First-principles data

Q: What does r2SCAN meta-GGA give for a Hf dopant on a Ti site in TiTaSn4 (#140) (substituted fraction x = 1/4)?
A: The density of electronic states g(E) within roughly 0.4 eV on either side of the Fermi level is 0.549 states/eV per atom.

Task: estimate the HSEsol result for KRuPb2O6 (#14).
Answer: magnetic moment 0.14 μ_B/atom